Computed values

- Ba1 In2 La2 in P4/mbm, #127: r2SCAN V/N 34 Å³ per atom
- Au5 Pd6 Pt1 in Immm, #71: r2SCAN V/N 16 Å³ per atom
- H2 Mn1 Np1 O6 in P-1, #2: r²SCAN+U V/N 11 Å³ per atom
- Ga3 Rh7 in C2/m, #12: r2SCAN V/N 14 Å³ per atom